Computed values

Calculations on F4FeMg (Cmmm, orthorhombic) with PET-OMat-S (machine-learned potential) yield a cell volume per atom of 12.1 Å3/atom.
With HSE06@PBE, we obtain for a nanosheet of MoSeTe (P63mc, hexagonal) (2-layer-thick film) (remark: doubtful) an ionisation energy of 4.35 eV.
With r²SCAN+rVV10, we obtain for Hf3Ni2Si3 (Cmcm, orthorhombic) a DOS near EF (about ±0.4 eV) of 0.456 states/eV per atom.
With DFT-PBEsol, we obtain for AlB2-type scandium diboride (P6/mmm, hexagonal) a DOS near EF (about ±0.4 eV) of 0.292 states/eV per atom.
With DFT (r2SCAN), we obtain for a carbon substitutional on nitrogen (CN) in As2In3N (P3m1, trigonal) (substituted fraction x = 1/4) an a of 4.019 Å, a lattice parameter c of 10.22 Å, an average distance from the dopant site to its 4 nearest neighbors of 2.297 Å and a ΔV_atom/V_atom of -0.226 %.
Calculations on the neutral hydrogen vacancy (VH) in beta-aluminum hydride (calculated in a cell of 64 atoms) with DFT-PBE yield a largest local spin magnetic moment μ_spin of 0.078 μB.
Calculations on the (001) face of gamma-CuTi-type AgZr (6.5-Å-thick slab) with DFT (r2SCAN) yield a DOS near EF (about ±0.2 eV) of 1.953 states/eV per atom.
With DFT-PBE, we obtain for the neutral bismuth vacancy (VBi) in BaBi2Mg2 (P-3m1, trigonal) (+1.5% biaxial strain in the (0001) plane, 30-atom supercell) (remark: doubtful) a net spin magnetisation per cell of 0.335 μB and a largest local spin magnetic moment μ_spin of 0.009 μB.